amorphous HfO2 with 6.7 OH per nm², carrying the product of O-H* + Mo(NtBu)2(NMe2)2 → O-Mo(NtBu)2(NMe2)* + HNMe2, H2 adsorbed, 2.39 nm² cell | transition-state theory on optB88-vdW//r²SCAN+rVV10 (remark: not checked against measurements; one patch of a glass that a learned potential made; the reference surface relaxed to a lower form) | molecular desorption activation energy from the local Arrhenius slope at 250 °C 0.01 eV | base-10 logarithm of the rate constant for desorption of the intact molecule in s⁻¹ at 150 °C 12.6 | base-10 logarithm of the rate constant for desorption of the intact molecule in s⁻¹ at 250 °C 12.6 | base-10 logarithm of the rate constant for desorption of the intact molecule in s⁻¹ at 350 °C 12.6 | base-10 logarithm of the rate constant for desorption of the intact molecule in s⁻¹ at 450 °C 12.6
clean Co(0001), reaction HfCl4 → HfCl3* + Cl* at a full inhibitor layer of butylphosphonic acid (bound by BuPO3H2 → PC4H10O3* + ½ H2; 5.4 per nm²), less one molecule per cell,, 1.47 nm² surface unit cell, gas-phase pressure of 10 Pa | transition-state theory on rev-vdW-DF2//r²SCAN+rVV10 (remark: not checked against measurements; from a constrained structure, not a true saddle; the inhibitors move aside, over an unknown barrier; the product can fall back, so it assumes a further step that takes 1 s; the top may be a constrained point on the way into the layer; with estimated vibrations) | log10(r_net / s⁻¹) per site at 150 °C, competing reactions neglected -6.5 | log10(r_net / s⁻¹) per site at 250 °C, competing reactions neglected -7.6 | log10(r_net / s⁻¹) per site at 350 °C, competing reactions neglected -8.4
bare W(110), reaction MoCl5 → MoCl4* + Cl* at a full inhibitor layer of 1-octanethiol (bound by OctSH → C8H17S* + ½ H2; 6.1 per nm²), 1.48 nm² cell, gas at 10 Pa | transition-state theory on rev-vdW-DF2//r²SCAN+rVV10 (remark: not checked against measurements; from a constrained structure, not a true saddle; the adsorbed precursor is ionized, so this holds only at about one per cell; the final products' energy is unknown; the top may be a constrained point on the way into the layer; with estimated vibrations) | log10(r_net / s⁻¹) per site at 250 °C, competing reactions neglected -46.1 | log10(r_net / s⁻¹) per site at 400 °C, competing reactions neglected -36.1 | log10(r_net / s⁻¹) per site at 550 °C, competing reactions neglected -29.7
clean TiN (100) facet, reaction C5H13O2Si* + H2O → C5H14O3Si + H* at a full inhibitor layer of trimethoxy(propyl)silane (bound by Si(nPr)(OMe)3 → SiC5H13O2* + CH3O*; 1.7 per nm²), 1.78 nm² surface unit cell, gas-phase pressure of 10 Pa | transition-state theory on r²SCAN+rVV10 (remark: this method missed its lab check on layers' densities and losses; its electronic state is in doubt; other bonds change too) | log10 kr (reverse reaction, kr in s⁻¹) at 250 °C 2.8 | activation energy from the local Arrhenius slope for gaseous product desorption at 250 °C 1.25 eV | log10 of the pre-exponential factor for product desorption in s⁻¹ at 250 °C 21.2 | log10 of the rate coefficient for desorption of the gaseous product in s⁻¹ at 250 °C 9.2
amorphous Al2O3 with 7.2 OH per nm², reaction O-H* + WOCl4 → O-WOCl3* + HCl at a full inhibitor layer of aniline (bound by aniline + OH* → C6H6N* + H2O; 4.5 per nm²), less one molecule per cell,, 1.11 nm² cell, gas at 10 Pa | transition-state theory on optB88-vdW//r²SCAN+rVV10 (remark: not checked against measurements; from a constrained structure, not a true saddle; one patch of a glass that a learned potential made; the slab has a lower form; the true top may be higher; with estimated vibrations) | decadic logarithm of the rate coefficient in s⁻¹ for reaction out of the adsorbed state at 400 °C -2.5
clean Cu(111), reaction Ru(PhEt)(Et-chd) → Ru(PhEt)* + Et-chd* (Ru(PhEt)(Et-chd) = (1-ethyl-1,4-cyclohexadiene)(ethylbenzene)ruthenium) at a full inhibitor layer of pyridine (bound by pyridine → C5H4N* + ½ H2; 4.7 per nm²), less one molecule per cell,, 1.48 nm² surface unit cell, gas-phase pressure of 10 Pa | transition-state theory on r²SCAN+rVV10 (remark: not checked against measurements; a by-product's leaving isn't counted; a higher saddle may lie on the way; a spectator ligand has slipped on or left its metal; from a constrained structure, not a true saddle; the inhibitors move aside, over an unknown barrier; with estimated vibrations) | log10(r_net / s⁻¹) per site at 150 °C, competing reactions neglected -27.4 | log10(r_net / s⁻¹) per site at 250 °C, competing reactions neglected -22.1 | log10(r_net / s⁻¹) per site at 350 °C, competing reactions neglected -18.4
hydroxylated rutile SnO2 (110) slab with 4.7 terminal OH/nm² and 4.7 bridging OH/nm², HfCl4 adsorbed on a full inhibitor layer of (dimethylamino)trimethylsilane (bound by SiMe3(NMe2) + H* → SiC3H9* + C2H7N; 2.3 per nm²), less one molecule per cell,, supercell area of 1.29 nm² | r²SCAN+rVV10 (remark: not checked against measurements; sensitive to the slab's thickness) | energy change on adsorption of the intact molecule (negative if bound) -1.86 eV
(101) surface of α-cristobalite SiO2 with 4.9 Si–H bonds per nm², reaction Si-H* + Hf(NEtMe)4 → Si-NEtMe* + HfH(NEtMe)3 (Hf(NEtMe)4 = tetrakis(ethylmethylamido)hafnium), 1.63 nm² surface unit cell, gas-phase pressure of 10 Pa | transition-state theory on ωB97M-V//r²SCAN+rVV10 (remark: r2SCAN+rVV10 missed its lab check on sticking probabilities; an unconfirmed saddle; with estimated vibrations) | Arrhenius activation energy of the reaction from the adsorbed state at 250 °C 0.40 eV | decadic logarithm of the rate coefficient in s⁻¹ for reaction out of the adsorbed state at 250 °C 4.9 | log10 kr (reverse reaction, kr in s⁻¹) at 250 °C 10.9 | log10 of the reaction probability per impingement at T = 250 °C -7.4
model native oxide of Mo: a-MoO3, 4.1 OH nm⁻², reaction Ru(tmm)(CO)3 → Ru(tmm)(CO)2* + CO (Ru(tmm)(CO)3 = tricarbonyl(trimethylenemethane)ruthenium) at a full inhibitor layer of pyridine (bound by pyridine → C5H4N* + H*; 2.0 per nm²), less one molecule per cell,, supercell area of 1.46 nm² | HSE06-D3(BJ)//r²SCAN+rVV10 (remark: not checked against measurements; from a constrained structure, not a true saddle; one patch of a glass that a learned potential made) | TS energy relative to separated reactants 1.16 eV | reaction barrier from the adsorbed state 1.95 eV | increase in TS energy caused by the inhibitor, relative to the uninhibited surface, each at its best site 0.13 eV
clean Mo(110), reaction MoF6 → MoF4* + F* + F* at a full inhibitor layer of butylphosphonic acid (bound by BuPO3H2 → PC4H10O3* + ½ H2; 5.9 per nm²), less one molecule per cell,, supercell area of 1.54 nm² | r²SCAN+rVV10 (remark: not checked against measurements; its electronic state is in doubt; other bonds change too; the reference layer relaxed to a lower form; the top may be a constrained point on the way into the layer) | TS energy relative to separated reactants 0.46 eV
Si0.5Ge0.5(100) with OH on each dimer's Si and H on its Ge, on alternate sides of the row, MoCl5 adsorbed, 1.22 nm² surface unit cell, gas-phase pressure of 10 Pa | transition-state theory on optB88-vdW//r²SCAN+rVV10 (remark: not checked against measurements; one random arrangement of the alloy) | log10(equilibrium coverage) of the molecularly adsorbed species at 250 °C, as a fraction of sites and with reactions neglected 0.0
clean Rh(111), tetrakis(dimethylamido)hafnium adsorbed on a full inhibitor layer of (dimethylamino)trimethylsilane (bound by SiMe3(NMe2) → SiC5H14N* + ½ H2; 2.0 per nm²), 0.99 nm² surface unit cell, gas-phase pressure of 10 Pa | transition-state theory on r²SCAN+rVV10 (remark: not checked against measurements; r2SCAN+rVV10's magnetism here may be an artefact; with estimated vibrations) | log10(equilibrium coverage) of the molecularly adsorbed species at 250 °C, as a fraction of sites and with reactions neglected -6.2
clean Ru(0001), reaction [C5H7O2]* + Ru(tmm)(CO)3 → [C5H7O2]Ru(tmm)(CO)2* + CO (Ru(tmm)(CO)3 = tricarbonyl(trimethylenemethane)ruthenium) at a full inhibitor layer of acetylacetone (enol) (bound by Hacac → C5H7O2* + ½ H2; 2.5 per nm²), less one molecule per cell,, 1.57 nm² surface unit cell, gas-phase pressure of 10 Pa | transition-state theory on optB88-vdW//r²SCAN+rVV10 (remark: not checked against measurements; a higher saddle may lie on the way; from a constrained structure, not a true saddle; the top may be a constrained point on the way into the layer; with estimated vibrations) | decadic logarithm of the rate coefficient in s⁻¹ for reaction out of the adsorbed state at 250 °C 5.9
a-TiO2 (4.1 OH/nm²), reaction Ru(acac)2(CO)2 → Ru(acac)2(CO)* + CO (Ru(acac)2(CO)2 = bis(acetylacetonato)dicarbonylruthenium), 1.46 nm² surface unit cell, gas-phase pressure of 10 Pa | transition-state theory on rev-vdW-DF2//r²SCAN+rVV10 (remark: this method missed its lab check on sticking probabilities; a lower, reacted state exists; one patch of a glass that a learned potential made; with estimated vibrations) | log10(r_net / s⁻¹) per site at 150 °C, competing reactions neglected -11.9 | log10(r_net / s⁻¹) per site at 250 °C, competing reactions neglected -10.2 | log10(r_net / s⁻¹) per site at 350 °C, competing reactions neglected -9.1 | log10(r_net / s⁻¹) per site at 450 °C, competing reactions neglected -8.2
amorphous WO3 with 4.1 OH per nm² (a model of tungsten's native oxide), carrying the product of Mo(C6H6)2 → Mo(C6H6)* + C6H6, reaction Mo(C6H6)* + H2 → MoH(C6H6)* + H* (with that H on an atom that held the fragment), 1.46 nm² surface unit cell, gas-phase pressure of 10 Pa | transition-state theory on r²SCAN+rVV10 (remark: not checked against measurements; a higher saddle may lie on the way; a lower path may exist; a spin crossing wasn't calculated; its electronic state is in doubt; one patch of a glass that a learned potential made; the precursor's own reaction is doubtful; the product can fall back, so it assumes a further step that takes 1 s; with estimated vibrations) | log10(r_net / s⁻¹) per site at 150 °C, competing reactions neglected -15.0 | log10(r_net / s⁻¹) per site at 250 °C, competing reactions neglected -13.9 | log10(r_net / s⁻¹) per site at 350 °C, competing reactions neglected -13.2 | log10(r_net / s⁻¹) per site at 450 °C, competing reactions neglected -12.6
bare cubic TaN(100), distorted, reaction BuSH → SBu* + H* (by S-H scission, with the H going to the surface's N; BuSH = butanethiol), 1.54 nm² cell | r²SCAN+rVV10 (remark: not checked against measurements; a structure isn't fully relaxed; its electronic state is in doubt; the ideal slab's distortion is peculiar to this cell) | reaction energy from the separated reactants to the adsorbed products -1.56 eV
Si0.5Ge0.5(100), with OH on each dimer's Si and H on its Ge, on alternate sides of the row versus amorphous HfO2 with 6.7 OH per nm², initial uptake of MoO2Cl2 with no inhibitor, precursor at 10 Pa | transition-state theory on HSE06-D3(BJ)//r²SCAN+rVV10 (no better than guessing on published processes) (remark: r2SCAN+rVV10 missed its lab check on sticking probabilities; first steps on ideal surfaces, not a film's selectivity; one patch of a glass that a learned potential made; this approach missed its lab check on selectivity; uptake on hydroxylated SiGe may be too low) | log₁₀ of the hydroxylated SiGe-to-HfO2 uptake rate ratio at 250 °C -1.4 | log₁₀ of the hydroxylated SiGe-to-HfO2 uptake rate ratio at 400 °C -2.2 | log₁₀ of the hydroxylated SiGe-to-HfO2 uptake rate ratio at 550 °C -2.6
amorphous Si3N4 with 4.3 NH2 and 4.3 NH per nm², reaction N-H* + HfCp(NMe2)3 → N-Hf(C5H5)(NMe2)2* + HNMe2 (HfCp(NMe2)3 = (cyclopentadienyl)tris(dimethylamido)hafnium) at a full inhibitor layer of octylphosphonic acid (bound by OctPO3H2 + NH2* → PC8H18O3* + NH3; 4.3 per nm²), 1.16 nm² cell | optB88-vdW//r²SCAN+rVV10 (remark: not checked against measurements; from a constrained structure, not a true saddle; its edge-sharing tetrahedra may be unusually reactive; one patch of a glass that a learned potential made; other bonds change too; the slab has a lower form) | TS energy relative to separated reactants 14.00 eV | reaction barrier from the adsorbed state 14.89 eV | increase in TS energy caused by the inhibitor, relative to the uninhibited surface, each at its best site 14.61 eV
bare Pt(111), bis(2,4-dimethylpentadienyl)ruthenium adsorbed, 1.07 nm² cell, gas at 10 Pa | transition-state theory on r²SCAN+rVV10 (remark: its electronic state is in doubt; the adsorbed molecule has a nearly broken bond) | log10(equilibrium coverage) of the molecularly adsorbed species at 250 °C, as a fraction of sites and with reactions neglected 0.0
wurtzite CoO(0001) with 5.7 bridging OH per nm² (a model of cobalt's native oxide), reaction O-H* + Ru(EtCp)2 → O-Ru(EtCp)* + EtCpH (Ru(EtCp)2 = bis(ethylcyclopentadienyl)ruthenium) at a full inhibitor layer of butylphosphonic acid (bound by BuPO3H2 → PC4H10O3* + H*; 2.8 per nm²), 1.40 nm² cell | rev-vdW-DF2//r²SCAN+rVV10 (remark: not checked against measurements; other bonds change too; this method nearly closes the oxide's gap) | reaction energy from the separated reactants to the adsorbed products 1.61 eV
amorphous Ta2O5 with 4.7 OH per nm², carrying the product of Ru(PhEt)(Et-chd) → RuC8H12* + C8H10* (and then C8H10 leaves to the gas), H2 adsorbed, 1.27 nm² surface unit cell, gas-phase pressure of 10 Pa | transition-state theory on r²SCAN+rVV10 (remark: not checked against measurements; includes a rearrangement of the surface; one patch of a glass that a learned potential made; the precursor's own reaction is doubtful; the slab has a lower form) | log10(equilibrium coverage) of the molecularly adsorbed species at 250 °C, as a fraction of sites and with reactions neglected -9.5
Si(100)-2×1:H, with a single H on every dimer atom, reaction Si-H* + SnCl4 → Si-SnCl3* + HCl, supercell area of 1.18 nm² | HSE06-D3(BJ)//r²SCAN+rVV10 (remark: r2SCAN+rVV10 missed its lab check on barriers; an approximate top, which may be no true saddle) | reaction barrier from the adsorbed state 1.19 eV | TS energy relative to separated reactants 0.62 eV
clean NiAl (110) facet, reaction [C6H6N]* + Ru(EtCp)2 → EtCp* + [C6H6N]Ru(EtCp) (Ru(EtCp)2 = bis(ethylcyclopentadienyl)ruthenium) at a full inhibitor layer of aniline (bound by aniline → C6H6N* + ½ H2; 4.3 per nm²), less one molecule per cell,, supercell area of 0.92 nm² | optB88-vdW//r²SCAN+rVV10 (remark: not checked against measurements) | reaction energy from the separated reactants to the separated products 2.60 eV
clean WC(0001) (W-terminated), reaction Hf(NEtMe)4 → C12H31HfN4* + H* (by C-H scission; Hf(NEtMe)4 = tetrakis(ethylmethylamido)hafnium), supercell area of 0.88 nm² | optB88-vdW//r²SCAN+rVV10 (remark: not checked against measurements) | energy of the adsorbed products relative to the separated reactants, with surface annealing -4.20 eV